HSE06 hybrid DFT gives BiAuO2 in C2/c, monoclinic a calculated band gap of 2.29 eV. r²SCAN+rVV10 predicts that GaSCl in R3m, rhombohedral has a calculated band gap of 3.13 eV. HSE06 hybrid DFT gives Ti3Sn2O8 in R32, rhombohedral a calculated band gap of 2.43 eV. r2SCAN meta-GGA gives GeSi in P-3m1 a calculated band gap of 0.40 eV. Experimentally, Si0.5Ge0.5 (alloy, amorphous) has an optical gap of 1.43 eV (film, hydrogenated a-Si,Ge:H, about 50 at.% Ge, magnetron sputtered, Tauc plot). HSE06 hybrid DFT gives Ca2SnTe3 in Immm, orthorhombic a calculated band gap of 1.56 eV. HSE06 hybrid DFT gives CuInTiS4 in P4122, tetragonal a calculated band gap of 0.96 eV. HSE06 hybrid DFT predicts that La12BiMg3Al5Se27 in P3 has a calculated band gap of 1.82 eV. r²SCANh predicts that Ca23HgSb8(BO3)8 in P-6m2 has a calculated band gap of 1.77 eV. HSE06 hybrid DFT gives La2BeAl2O7 in P-421m, tetragonal a calculated band gap of 6.12 eV. HSE06 hybrid DFT gives La2SnO in P4/nmm, tetragonal a calculated band gap of 0.00 eV. r2SCAN meta-GGA gives TiV4W8Hg2 in C2/m, monoclinic a calculated band gap of 0.00 eV. HSE06 hybrid DFT predicts that Ba7Ir2O13 in P-1 has a calculated band gap of 2.12 eV. HSE06 hybrid DFT predicts that Ag23Hg(AsO4)7(SO4) in C2, monoclinic has a calculated band gap of 1.33 eV. G0W0 with spin-orbit coupling gives MgZn2In4Al3SnSbN12 in P1, triclinic a calculated band gap of 1.95 eV. r²SCAN+U+rVV10 predicts that KCu3O4 in Cmmm, orthorhombic has a calculated band gap of 0.68 eV. HSE06 hybrid DFT predicts that SrMn11SeS11 in Cm has a calculated band gap of 2.69 eV. G0W0 with spin-orbit coupling gives RbKPbSnBr2Cl4 in P21/m, monoclinic a calculated band gap of 4.36 eV. HSE06 hybrid DFT predicts that Li8Sr8Mg2Ga8Al13SiN31 in P1, triclinic has a calculated band gap of 3.36 eV. r²SCAN+U gives GaMoO3 in C2/m a calculated band gap of 2.49 eV. HSE06 hybrid DFT predicts that Gd24Ga8O47 in Pm has a calculated band gap of 3.56 eV. HSE06 hybrid DFT predicts that RbLiHfO3 in C2/c, monoclinic has a calculated band gap of 5.92 eV. HSE06 hybrid DFT gives Ca9As2S6 in P-31m, trigonal a calculated band gap of 1.07 eV. r2SCAN meta-GGA gives MoRe7Al4 in P4mm, tetragonal a calculated band gap of 0.00 eV. HSE06 hybrid DFT predicts that AsTeS2 in P1, triclinic has a calculated band gap of 1.51 eV. r²SCAN+U+rVV10 gives Mn7(As3O6)2(OH)8 in R-3, rhombohedral a calculated band gap of 2.54 eV. an optimally tuned hybrid with spin-orbit coupling predicts that TiSn2O6 in P42/mnm, tetragonal has a calculated band gap of 4.01 eV. r2SCAN meta-GGA gives CaCoSi in Pnma, orthorhombic a calculated band gap of 0.00 eV. HSE06 hybrid DFT predicts that RbAl6Si2F27 in C2, monoclinic has a calculated band gap of 9.42 eV. HSE06 hybrid DFT predicts that Sc3C2Cl in P-3m1, trigonal has a calculated band gap of 1.26 eV. r2SCAN meta-GGA gives lead aluminate (PbAl2O4) in Pna21, orthorhombic a calculated band gap of 4.05 eV. HSE06 hybrid DFT gives calcium monoaluminate (CaAl2O4) in R-3m, rhombohedral a calculated band gap of 4.13 eV. r²SCAN+rVV10 gives CdIn2SnN4 in I-42m, tetragonal a calculated band gap of 0.00 eV.